Simulation summary

Within r2SCAN meta-GGA, UNi2Al3 [P6/mmm, No. 191] is found to have a net moment of 0.00 μB/atom.
Within GGA-PBE, W6AlGe [Pm-3, No. 200] is found to have a net moment of 0.00 μB/atom.
EuTcH8 [I4mm, No. 107] was studied in r2SCAN meta-GGA, where its net moment equals 0.60 μB/atom.
Cs3NO4 [P-43m, No. 215] was studied in r2SCAN meta-GGA, where its net moment equals 0.00 μB/atom.
Within GGA-PBE, cubic Rb2KInF6 is found to have a net moment of 0.00 μB/atom.
VCo2 [Pnma, No. 62] was studied in GGA-PBEsol, where its net moment equals 0.00 μB/atom.
SmAu4Sn2 [I4/mmm, No. 139] was studied in r2SCAN meta-GGA (remark: 4f moments left out), where its net moment equals 0.00 μB/atom.
KOH·4H2O [Cm, No. 8] was studied in r²SCAN+rVV10, where its net moment equals 0.00 μB/atom.
Within r²SCAN+rVV10, Cu2ZnCl4 [I-42m] is found to have a net moment of 0.00 μB/atom.
Within r2SCAN meta-GGA, Be5(BF4)2F8 [C2] is found to have a net moment of 0.00 μB/atom.
Within r2SCAN meta-GGA, URe2Si2 [I4/mmm] (remark: the magnetic order is undecided) is found to have a net moment of 0.44 μB/atom.
Fe3Co4NiGa2 [R3m, No. 160] was studied in GGA-PBEsol (remark: the magnetic order is undecided), where its net moment equals 1.42 μB/atom.